Computed values

iron diantimonide in Pnnm, #58, (010) face, 9.6 Å thick film
functional: DFT (r2SCAN)
remark: doubtful: it includes the strain energy of another functional's geometry
surface formation energy: 1.11 J/m²

Pt2GeSi in P21/m, (010) surface, 5.5 Å film
functional: DFT-PBEsol
surface formation energy: 1.53 J/m²

MgCd4Se2Te3 in I-4m2, #119, (100) face, 6.7 Å thick film
functional: vdW-DF
remark: doubtful: it includes the strain energy of another functional's geometry
surface formation energy: 0.37 J/m²

intermetallic AlV in P-6m2, #187, (11-20) face, 8.2 Å thick film
functional: PET-OMAD-S (machine-learned potential)
surface formation energy: 2.04 J/m²

silver bismuth sulfide AgBiS in Pnma, #62, (010) face, 8.8 Å thick film
functional: DFT-PBE
surface formation energy: 0.28 J/m²

intermetallic PtCuAl4 in I422, #97, (100) face, 12.1 Å thick film
functional: revPBE
remark: doubtful: it includes the strain energy of another functional's geometry
surface formation energy: 1.44 J/m²

ferrite (elemental iron), (001) face, 15.6 Å thick film
functional: PBE+rVV10L
remark: doubtful: it includes the strain energy of another functional's geometry
surface formation energy: 2.96 J/m²
measured: Fe (δ, Im-3m): mean surface energy = 1.91 J/m² (at melting point, in argon, zero creep)

Ga2AlSbAs2 in P3m1, #156, (11-20) face, 8.2 Å thick film
functional: PBE+D3(BJ)
remark: doubtful: it includes the strain energy of another functional's geometry
surface formation energy: 0.74 J/m²

beta-MoSi2 in P6222, (0001) surface, 13.1 Å film
functional: PET-OMAD-S (machine-learned potential)
surface formation energy: 1.88 J/m²

YbZrSi2 in Amm2, (010) surface, 6.1 Å film
functional: DFT-PBE
surface formation energy: 1.54 J/m²

antifluorite disodium telluride, (110) face, 15.5 Å thick film
functional: revPBE+D3(BJ)
remark: doubtful: it includes the strain energy of another functional's geometry
surface formation energy: 0.47 J/m²

ZrTi2N3 in I4/mmm, (110) surface, 4.4 Å film
functional: PET-OMAD-S (machine-learned potential)
surface formation energy: 1.34 J/m²

β-RuP4 in P-1, (001) surface, 4.7 Å film
functional: PET-MAD-S 1.6 (machine-learned potential)
surface formation energy: 1.50 J/m²

intermetallic PtHgSn in F-43m, #216, (110) face, 6.8 Å thick film
functional: PET-OMat-S (machine-learned potential)
surface formation energy: 0.61 J/m²

Al in Fm-3m, (001) surface, 22.1 Å film
functional: DFT-PBEsol
surface formation energy: 1.15 J/m²
measured: Al (Fm-3m): mean surface energy = 0.98 J/m² (crystal-vapor)

zinc-blende gallium(III) arsenide in F-43m, #216, (110) face, 10.2 Å thick film
functional: DFT-PBE
surface formation energy: 0.57 J/m²
measured: surface energy = 0.73 J/m² (single crystal, (110) face, indentation bend fracture)

zirconium orthogermanate in C2/m, #12, (100) face, 11.2 Å thick film
functional: PET-OMat-S+D3(BJ) (machine-learned potential)
surface formation energy: 0.73 J/m²

intermetallic CaBeTiPb2 in P4/nmm, #129, (100) face, 9.0 Å thick film
functional: DFT (r2SCAN)
remark: doubtful: it includes the strain energy of another functional's geometry
surface formation energy: 0.77 J/m²

copper indium oxide in R3m, #160, (11-20) face, 7.0 Å thick film
functional: DFT-PBE
surface formation energy: 0.63 J/m²

BeGeAs2 in R3m, #160, (11-20) face, 3.8 Å thick film
functional: rev-vdW-DF2
remark: doubtful: it includes the strain energy of another functional's geometry
surface formation energy: 0.75 J/m²

TiAl in P-6m2, (11-20) surface, 10.1 Å film
functional: BLYP
remark: doubtful: it includes the strain energy of another functional's geometry
surface formation energy: 0.98 J/m²

niobium boride Nb3B2 in P4/mbm, #127, (100) face, 9.2 Å thick film
functional: DFT (LDA)
remark: doubtful: it includes the strain energy of another functional's geometry
surface formation energy: 3.61 J/m²

iron nickel boride FeNiB2 in Amm2, #38, (110) face, 4.1 Å thick film
functional: CHGNet 0.3.0 (machine-learned potential)
surface formation energy: 1.14 J/m²

PbSnSSe in R3m, #160, (11-20) face, 6.3 Å thick film
functional: revTPSS
remark: doubtful: it includes the strain energy of another functional's geometry
surface formation energy: 0.43 J/m²